First-principles data

Crystal	Space group	System	Functional	Remark	Result
InF3(01-12) surface	-	top In atom (originally bonded to 6 F) carrying 1 tfac (the surface has 1 F fewer; tfac = trifluoroacetylacetonate), 1.17 nm² cell	r2SCAN+rVV10	-	Bader charge of the In atom 2.21 e; total Bader charge of the ligands -0.65 e; outward relaxation of the In atom -0.01 Å; shortest In–surface bond length 2.05 Å; residual coordination number of the In atom to the surface 5
Pca2₁ ZrO2 with 6.25% Ga on cation sites, compensated by vacancies on 1.56% of O sites	-	(111) film at +1% biaxial strain, one quasi-random Zr30Ga2O63 cell, uniform polarization reversal with the polar and spacer layers swapping roles	DFT-LDA	the same calculation in r2SCAN+rVV10 missed its lab check; real films switch at far lower fields	homogeneous-switching coercive field from the path's steepest slope, forward 6.7 MV/cm; Ec (intrinsic, max. path slope, backward) 3.7 MV/cm
reaction SiN(CH3)2* → N(CH3)2* + Si* on Mo/Si-terminated tetragonal MoSi2(110)	-	-	r2SCAN+rVV10//rev-vdW-DF2	not checked against measurements	reaction energy with each species adsorbed separately 0.07 eV
chlorine substituted on a Si site at the CSL interface between C54-type TiSi2(001) and N-terminated wurtzite AlN(000-1)	-	one solute atom per 0.79 nm², matched at 4:9 surface cells, rotated by 0.1°, AlN strained by 2.5% and 1.9%, with a the shortest axis and c the longest	RPBE	not checked against measurements; an idealized interface, with no sites tried inside the AlN	solute binding energy at the most stable site relative to a substitutional site in bulk TiSi2, negative if bound -1.61 eV
amorphous InGaO_x (In/Ga = 1/5)	-	O atom (neighbours Ga at 1.82 Å (which has 5 O), Ga at 1.89 Å (5 O), Ga at 1.92 Å (5 O)), defect-free, quenched sample 7, 1 eV broadening, energy scale calibrated to ZnO's measured peak	r2SCAN with a full core hole	such values missed their lab check; a learned potential made the glass	oxygen K-edge photoabsorption onset (defined by σ reaching 0.25 Mb) 532.66 eV; intensity-weighted mean energy of the O K-edge absorption (528–548 eV) 539.71 eV; O K-edge NEXAFS peak position (1st of 3) 534.3 eV; O K-edge photoabsorption peak location (no. 2 of 3) 538.5 eV; O K-edge absorption peak energy (3rd of 3 peaks) 541.7 eV
clean TiN(100)	-	one impact of a neutral 50 eV Ar atom, incident along the normal, aimed at a point 0.1 Å from the middle of the widest gap between the top atoms, on a line that passes 1.40 Å from N at the top and 1.58 Å from N at the top, slab at 0 K, depths below the host's highest atom, negative above it	r2SCAN molecular dynamics	one trajectory, not a mean	projectile nearest-neighbour distance after 29.7 fs 1.72 Å; projectile nearest-neighbour distance after 94.5 fs 2.69 Å; projectile nearest-neighbour distance after 137.8 fs 2.62 Å; projectile nearest-neighbour distance after 159.8 fs 2.90 Å; projectile nearest-neighbour distance after 190.6 fs 4.50 Å
InAs (F-43m) with Sc replacing 3.12% of the In atoms (5.6×10²⁰ cm⁻³)	-	periodic array of neutral dopants, at the undoped r2SCAN+rVV10 lattice, no spin-orbit coupling	r2SCAN meta-GGA	not checked against measurements	rms electron–defect scattering matrix element of the dopant multiplied by supercell volume Ω, for q = 0.90 Å⁻¹ at 1.27 eV from the conduction band edge 100 eV Å³
regular Si-Si bond with added 2 Cl near the interface of nitrided SiO2 on Si(001)	-	1.2 Å into the Si from interface 1	HSE06 hybrid DFT	one site in one model; one charge is only metastable; the defect moves or rebonds away from this site; this method missed its lab check	thermodynamic transition level ε(+1/0) relative to the Si valence band maximum -0.57 eV; thermodynamic transition level ε(0/-1) relative to the Si valence band maximum 1.60 eV
rupture of the Al–O linkage of Al(OH)2(H2O)–OSi(OH)3 (a molecular model of aluminum silicate) on reaction with HCl in water	-	3 further explicit waters, etchant at 1 mol/L, its parts already together, a path on which the metal first binds the new group	ωB97M-V/SMD//B3LYP-D4	this method missed its lab check; the metal has fewer neighbors than in many solids, so may react far more easily than its film; the metal may hold too few waters; ωB97M-V's barriers on metals are below measured ones; forms with a further bridge, which can be much lower, were left out	gas-phase electronic contribution to the activation free energy at 25 °C 4.6 kJ/mol; contribution of implicit solvation to the free energy of activation at 25 °C 50.4 kJ/mol; vibrational zero-point term in the activation Gibbs energy at T = 25 °C 0.4 kJ/mol; entropic contribution (−TΔS‡) to the Gibbs free energy of activation at 25 °C 9.9 kJ/mol
m-ZrO2	-	sulfur substituting for oxygen, charge +3, spin 1/2, on the O site with 3 Zr at a mean 2.09 Å, about C1 symmetry, nucleus: O with 4 Zr at 2.07 to 2.30 Å, 2.61 Å from the atom with the most spin	HSE06 hybrid DFT	this charge is never the stable one	¹⁷O HFC principal value Aii (lowest in magnitude) -2.18 MHz; intermediate-magnitude principal value of the ¹⁷O hyperfine tensor -2.32 MHz; ¹⁷O A-tensor eigenvalue of largest magnitude -10.0 MHz; core-polarisation term of the isotropic ¹⁷O HFCC 1.90 MHz
monoclinic HfO2	P21/c	sulfur–yttrium defect pair (S_O–Y_Hf), charge +3, on the O site with 3 Hf at 2.04 to 2.14 Å	r2SCAN meta-GGA	such values missed their lab check	initial-state chemical shift of the oxygen 1s binding energy for one atom 4.6 Å from the centre of the defect, referenced to the perfect lattice 0.91 eV
MIM structure with a monoclinic HfO2(010) dielectric and TiN(001) electrodes	-	Ti atom (bonded to 5 N at 2.02 to 2.17 Å and 1 O at 2.18 Å; bonded to the added O; 4.2 Å into the electrode from the electrode's outer plane) at O on N's site (4.2 Å into the electrode from the electrode's outer plane) in a stack	PBEsol ΔSCF on r2SCAN geometries	atoms' shifts narrowly missed their lab check; one small model of the interface; the stack has a lower, rebuilt form	Ti 2p3/2 BE (vs. EF, calibrated to one measured line) 455.47 eV; ΔEB(Ti 2p) relative to the electrode-interior average without the defect -0.05 eV; initial-state (IS) core-level shift ΔEIS of Ti 2p, with the mean binding energy inside the electrode of the defect-free system taken as zero 0.00 eV; core-hole relaxation part of the Ti 2p chemical shift with respect to the average line inside the electrode in the pristine structure -0.05 eV
Si3N4/GaN (polar faces)	-	interstitial H (charge +1; 1.9 Å into the amorphous Si3N4 from the interface at the N face (000-1) of GaN; nearest its centre are H at 0.0 Å, N at 1.0 Å and H at 1.7 Å) in a stack	PBEsol on HSE06 geometries	atoms' shifts narrowly missed their lab check; one small model of the interface	defect-induced initial-state N 1s binding-energy shift for one atom 3.4 Å from the defect center (highest value among 3 site types at that distance) 0.55 eV; initial-state Ga 2p BE with the defect minus that without it, for one atom 3.4 Å from the defect center 0.13 eV
HfZrO4	Pc	aluminum–titanium defect pair (Al_Zr–Ti_Hf), an ordered alloy, in its lowest form at each charge	r2SCAN meta-GGA	the supercell may bias an open shell's anisotropy; not checked against measurements	min eig(Pij), elastic dipole tensor, q = -2, EF − E_VBM = 0 (positive for expansion) -7.6 eV; intermediate principal value of the force dipole tensor (elastic dipole, positive for dilation of the crystal) in the -2 charge state, EF at the valence band top -0.8 eV; most positive principal value of the elastic dipole tensor for charge state -2, Fermi level pinned at the VBM (positive for an expansive defect) 4.7 eV
an extra Mo atom in organosilicate glass (SiCOH) with CH2 as a quarter of its bridges	-	charge 0, mean over cells	r2SCAN meta-GGA	the glass is a bond-switching model	Bader atomic charge of Mo at the TS of the hop 0.81 e; glass strain energy at the top of the migration barrier 5.08 eV
β-Si3N4(0001) surface terminated with 6.0 NH2 and 6.0 NH per nm²	-	band of the antisymmetric C-H stretch of CH3 bonded to C (2 modes per cell) at the reacting site after the step N-Hf(NH2)(NEtMe)2* + NH3 → N-Hf(NH2)2(NEtMe)* + HNEtMe (earlier: Hf(NEtMe)4 binds at N-H and loses NEtMe as HNEtMe, then NH3 replaces the grafted group's NEtMe with NH2, releasing HNEtMe), 1.5 nm² cell	DFT (PBEsol)	such values missed their lab check in r2SCAN+rVV10; the product may have lower forms	ω_harm (intensity-weighted mean) 3021 cm⁻¹
low quartz (SiO2)	-	gallium–copper defect pair (Ga_Si–Cu_i), charge +1, spin 1/2, about C1 symmetry, nucleus: Cu with 4 O at 1.85 to 2.37 Å, part of the defect and with the most spin	DD-PBE0 on HSE06 geometries	transition-metal guests' couplings missed their lab check; the orbital term is left out, and may be large	⁶³Cu anisotropic hyperfine constant b (A∥ = a + 2b) -293 MHz
MgF2(110) surface	-	ligand transfer F* + HCOOH → HCOO* + HF, which hands HCOO to a top Mg atom (originally bonded to 5 F), 1.58 nm² cell	ωB97M-V//r2SCAN+rVV10	r2SCAN+rVV10 missed its lab check on barriers; a lower path may exist	activation energy Ea, referenced to the adsorbed state 1.15 eV; saddle-point energy relative to the separated reactants -0.34 eV; Ea,rev (from the adsorbed products) 1.26 eV; overall barrier including desorption (largest rise from any state to a later one) 1.17 eV
(benzene)(1,3-cyclohexadiene)ruthenium adsorbed on bare Mo(110)	-	coverage 0.89 per nm², intact	vdW-DF2	the same calculation in r2SCAN+rVV10 missed its lab check; partly dissociated, with a bond stretched by over 18%	adsorption energy (negative if bound) -2.30 eV
rhombohedral LaAlO3	R-3c	Co on Al's site, net spin 2 μB at charge 0 and 3 μB at charge -1, in a metastable form at charge 0	DD-r2SCAN	a lower electronic state was found	trap level Et − Ev (0/−) 2.32 eV; trap depth Ec − Et (0/−) 3.93 eV
3C-SiC (F-43m) with In on 6.25% of the C sites (3.0×10²¹ cm⁻³)	-	periodic array of neutral dopants, at the undoped r2SCAN lattice, no spin-orbit coupling	TASK on r2SCAN geometries	not checked against measurements; the valence band edge is ill-defined	shift of the lowest majority-spin VBM-derived level upon doping -0.590 eV; majority-spin spectral weight of the lowest VBM sublevel 67 %; majority-spin VB edge shift (doped − undoped), second-lowest split level 1.988 eV; majority-spin spectral weight of the second-lowest level of the split valence band edge 24 %
C-type Y2O3	-	hafnium–vacancy defect pair (Hf_Y–V_O), charge 0, spin 1/2, on the Y site with 6 O at a mean 2.28 Å, about C1 symmetry, nucleus: Y with 5 O at 2.27 to 2.34 Å, 3.92 Å from the atom with the most spin	r2SCAN on HSE06 geometries	hardly checked against measurements for such a metal; the orbital term is left out, and may be large; the isotropic part lacks core polarization	isotropic hyperfine constant a of yttrium-89 -61.5 MHz; Y-89 axial HFCC b (A∥ = a_iso + 2b) -3.15 MHz
NH2/H-terminated AlN(10-10) (one NH2 on each top-layer Al, one H on each top-layer N)	-	surface N atom (bonded to H and Al, and to Si of the adsorbate; accepting 2 H bonds from N, donating an H bond to N; level with the adsorbate-free surface's top heavy atom) beside the adsorbed product of the step N-H* + SiH(NMe2)3 → N-SiH(NMe2)2* + HNMe2, coverage 1.08 per nm²	r2SCAN on r2SCAN+rVV10 geometries	the product may have lower forms	initial-state Bader charge of N (no core hole) -1.98 e; Q_Bader of N (final state, incl. core-hole charge) -1.57 e
amorphous In-Ga-Zn oxide (In:Ga:Zn = 2:1:2)	-	O atom (bonded to 2 Ga and 2 Zn; 3.90 Å from the defect) at an O vacancy (charge 0; the missing O was bonded to 2 In and 1 Zn; nearest metals In at 1.9 Å, Zn at 2.3 Å, Zn at 2.6 Å, In at 2.7 Å and Zn at 3.2 Å)	r2SCAN meta-GGA	not checked against measurements; a learned potential made the glass; it may ionize in a larger cell; with the core hole its sign may differ	initial-state O 1s binding energy relative to the average for oxygen in the defect-free film 0.42 eV; O 1s binding energy shift in the initial-state approximation, relative to the same atom without the defect 0.07 eV
Sc-terminated ScSi(010) surface with one Sc atom at 2.6 Å depth replaced by H	-	axes c < a < b, H sits at the side of the vacancy, whose formation is included	rev-vdW-DF2	run without spin, though it may be magnetic	height of the hydrogen atom over the uppermost atoms of the pristine surface -3.58 Å; distance of H from the ideal lattice position 2.30 Å; minimum H–Sc interatomic distance 2.04 Å; minimum H–Si interatomic distance 2.44 Å; partial charge on H from Bader analysis -0.55 e; largest atomic displacement in the host lattice 0.10 Å
Ge on Si's site near the interface of HfO2/SiO2 on Si(001)	-	1.2 Å into the amorphous SiO2 from interface 2, the first interface of SiO2 with HfO2, at a site bonded to 4 O	HSE06 hybrid DFT	one site in one model; includes a wider rearrangement of the stack; this method missed its lab check	thermodynamic transition level ε(0/-2) relative to the Si valence band maximum 0.72 eV; thermodynamic transition level (0/-2), energy below the conduction band minimum of Si 0.41 eV; (0/-2) charge transition level above the a-SiO2 VBM 4.31 eV; CTL (0/-2) depth below the a-SiO2 CBM 3.16 eV; (0/-2) charge transition level above the a-HfO2 VBM 3.92 eV; CTL (0/-2) depth below the a-HfO2 CBM 1.64 eV
single adsorbed copper atom on (111)-oriented nickel strained 1.5% in biaxial tension	-	-	r2SCAN+rVV10	this method missed its lab check on metal adatoms	adsorption energy relative to the free atom (negative = bound) -3.360 eV
tetragonal GeO2	-	mercury substituting for germanium, net spin 1 μB at charge -1 and 0 μB at charge -2	HISS + one-dimensional multiphonon theory with HSE06 coupling	other routes probably dominate; such values missed their lab check badly, and real capture can be far faster	direct MPE electron capture cross section at 300 K (initial charge -1) 2.3e-22 cm²
hexagonal La2O3	-	germanium–germanium defect pair (Ge_La–Ge_La), charge +1, spin 1/2, about C1 symmetry, nucleus: Ge with 3 O at 1.80 to 1.87 Å, part of the defect and with the most spin	HSE06 hybrid DFT	this charge is never the stable one	e²qQ/h of ⁷³Ge -27.5 MHz; η_EFG 0.26; net spin within the atom's Voronoi cell 0.494 electrons; s-projected spin magnetization within the atom's PAW sphere 0.175 electrons; p contribution to the site's PAW-sphere spin magnetisation 0.158 electrons; integrated d spin density inside the atomic PAW sphere 0.006 electrons
amorphous In-Zn oxide (In:Zn = 1:3)	-	O atom (bonded to 1 In and 4 Zn; 3.63 Å from the defect) at interstitial H (charge -1; as H on metal; nearest metals Zn at 1.6 Å, Zn at 1.9 Å, In at 2.2 Å, Zn at 3.0 Å and Zn at 3.1 Å)	HSE06 on r2SCAN geometries	such values missed their lab check; a learned potential made the glass; usually not the lowest form at this charge	electric quadrupole coupling constant C_Q of the O-17 nucleus 2.21 MHz
gas-phase formation of Mo(OOH)Cl3 and HCl from MoCl4 and H2O2 by protonolysis	-	-	ωB97M-V//ωB97X-D3(BJ)	this method missed its lab check on transition metals' reaction enthalpies	enthalpy of reaction at 298 K -7.0 kJ/mol; Gibbs free energy change for the reaction at 100 °C and 1 bar -4.9 kJ/mol; Gibbs free energy change for the reaction at 200 °C and 1 bar -4.8 kJ/mol; Gibbs free energy change for the reaction at 300 °C and 1 bar -4.9 kJ/mol; Gibbs free energy change for the reaction at 400 °C and 1 bar -5.1 kJ/mol
amorphous In-Ga-Zn oxide (In:Ga:Zn = 2:1:3)	-	H atom (neighbours Zn at 1.67 Å (which has 4 O), Zn at 1.78 Å (4 O), Zn at 2.18 Å (4 O); nearest O at 2.40 and 2.44 Å) at an O vacancy with one H 2.6 Å away (charge -1; as H on metal; the missing O was bonded to 3 In and 1 Zn; the metals nearest to the vacant site are In at 1.8 Å, Zn at 2.3 Å, In at 2.3 Å, In at 2.6 Å and Zn at 2.8 Å)	r2SCAN meta-GGA	such values missed their lab check, which had only other elements; a learned potential made the glass; it may ionize in a larger cell; metals trap two of the electrons, and in HSE06 such forms are almost never as stable as charge +1	²H quadrupolar coupling constant (C_Q) 0.045 MHz; quadrupolar asymmetry 0.81